First-principles data

GeSe, atomically thin sheet, in-plane εxx = εyy = -0.5% / hybrid DFT (HSE06) / calculated direct gap Eg,dir: 3.324 eV